Q: What does PBEsol ΔSCF on r2SCAN+rVV10 geometries give for a C atom (in C2H7HfO3Zn; bonded to 3 H and C) of the adsorbed product of the step Hf-O-H* + ZnEt2 → Hf-O-ZnEt* + C2H6 (earlier: HfCl4 binds at O-H and loses Cl as HCl, then H2O replaces the grafted group's Cl with OH, releasing HCl (three times)) on OH-terminated α-cristobalite SiO₂(101) bearing 4.9 single Si–OH groups per square nanometer (coverage 0.61 per nm²) (remark: its lab check passed, but had no case like this; the product may have lower forms)?
A: The core-level C 1s binding energy (from the vacuum level of the adsorbate-free surface, calibrated to one measured line) is 290.08 eV.